Calculations on CsCl-type ScRu (+1% (111) biaxial strain) with PBEsol yield a softest optical mode frequency at q = 0 (negative if unstable) of 213.7 cm-1.
With PBEsol, we obtain for SrTiO3 (space group Amm2) a softest optical mode frequency at q = 0 (negative if unstable) of -25.33 cm-1, a mean high-frequency relative permittivity of 6.240 and a static refractive index n(0) averaged over directions of 2.498. Experiment gives SrTiO3 (cubic perovskite, Pm-3m) a refractive index of 2.38 (at 633 nm, 298 K). Experiment gives SrTiO3 (perovskite, Pm-3m) an electronic permittivity of 5.2.
Calculations on orthorhombic Al3P2As (space group Imm2) with PBE+D4 yield a softest optical mode frequency at q = 0 (negative if unstable) of 109.2 cm-1.
With r2SCAN+rVV10, we obtain for RbKAl2Cl8 (space group Cmmm) a softest optical mode frequency at q = 0 (negative if unstable) of -64.78 cm-1.
Calculations on monoclinic Sc5GaN6 (space group C2/m) with PET-MAD-S 1.6+D3(BJ) (machine-learned potential) yield a softest optical mode frequency at q = 0 (negative if unstable) of 89.27 cm-1.
With MACE-MPA-0 (machine-learned potential), we obtain for monoclinic Sc4In3YN8 (space group Pm) a softest optical mode frequency at q = 0 (negative if unstable) of 86.04 cm-1.
Calculations on rhombohedral Li2HfTeO6 (space group R3) with MACE-MPA-0+D3(BJ) (machine-learned potential) yield a softest optical mode frequency at q = 0 (negative if unstable) of 152.7 cm-1.
Calculations on monoclinic ordered Sn0.5Si0.5S2 (space group P2) with MACE-MPA-0 (machine-learned potential) yield a softest optical mode frequency at q = 0 (negative if unstable) of 12.86 cm-1.
Calculations on 1T-PtSe2 (space group P-3m1) (-1% biaxial strain in the (0001) plane) with rev-vdW-DF2 yield a softest optical mode frequency at q = 0 (negative if unstable) of 164.6 cm-1.
With PBEsol, we obtain for nickeline (nickel arsenide) a softest optical mode frequency at q = 0 (negative if unstable) of 114.0 cm-1.
Calculations on tetragonal KMgSb (space group P4/nmm) with PBEsol yield a softest optical mode frequency at q = 0 (negative if unstable) of 76.00 cm-1.
Calculations on trigonal tellurium (space group P3121) (-1% (0001) biaxial strain) with PBEsol yield a softest optical mode frequency at q = 0 (negative if unstable) of 79.84 cm-1.